With r2SCAN on HSE06 geometries, we obtain for the Al$_{Ti}$–H$_{i}$ center in tetragonal SrTiO$_3$ (#140) (spin-1/2 center with charge +1 and roughly C1 symmetry) (remark: some of the distortion may be the host's own) a N↑ − N↓ summed over all Al atoms of -0.01 electrons, a N↑ − N↓ summed over all H atoms of 0.00 electrons, a N↑ − N↓ summed over all O atoms of 1.05 electrons, a N↑ − N↓ summed over all Sr atoms of -0.01 electrons and a N↑ − N↓ summed over all Ti atoms of -0.03 electrons.
Calculations on an N atom (bonded to O and Co) of intact adsorbed Co(CO)3(NO) on hydroxylated monoclinic HfO$_2$($\bar{1}$11) surface (2.3 terminal OH/nm², 2.3 bridging OH/nm²) (adsorption density 0.76 nm⁻²) with r2SCAN+rVV10 (remark: a bond of the surface opens) yield a r(N-O) of 1.20 Å, a r(N-Co) of 1.63 Å and a height h above the top non-H atom of the adsorbate-free slab of 1.1 Å.